Computed values

HSE12s run on Nb₆NiAu (space group Pm3̄, #200) finished: near-Fermi-level density of states (DOS, window half-width ≈ 0.4 eV) = 0.984 states/eV per atom
vdW-DF run on TiNi₂Si₆(101̄0) surface (space group P3̄m1, #164), 9.6 Å slab (remark: doubtful: it includes the strain energy of another functional's geometry) finished: E_surf = 1.17 J m-2
r²SCAN run on AcAuAsH (space group P3m1), Mg substituting for Au, 1 in 8 finished: lattice parameter a = 4.484 angstrom, c lattice constant = 4.600 angstrom, mean distance between the dopant and the closest atom = 1.945 angstrom, ΔV/V (per-atom volumes) = -0.623 %
PBEsol run on MnWN₂ (space group P6₃/mmc, #194), substitutional Sn impurity at the W site, 1 of 8 replaced finished: lattice parameter a = 2.840 angstrom, c lattice constant = 10.63 angstrom, ⟨d⟩ from the doped site to its 6 NNs = 2.273 angstrom, ΔV/V (per-atom volumes) = 1.191 %